Calculated properties

Task: estimate the DFT-r2SCAN result for orthorhombic LaTaN2O (Fmmm) ((100) biaxial strain, ε = +1.5%).
Answer: V/N 13.4 A^3/atom

Q: What does DFT-PBEsol give for monoclinic yttrium sulfide (Y2S3) (P2_1/m)?
A: The bulk modulus B is 64 GPa.